| formula | system | method | remark | minimum principal value of the onsite force-constant tensor Φii of the tin atom [eV/Å²] | middle eigenvalue of the on-site force-constant matrix of Sn [eV/Å²] | maximum principal value of the onsite force-constant tensor Φii of the tin atom [eV/Å²] |
|---|---|---|---|---|---|---|
| zinc(II) selenide | Sn substitutional on Se (Sn_Se), charge state 0, 2 unpaired spins | r2SCAN meta-GGA | rough, as its electronic state depends on the k-points; rough, as a distortion around the defect is nearly unstable | 4.1 | 6.0 | 9.1 |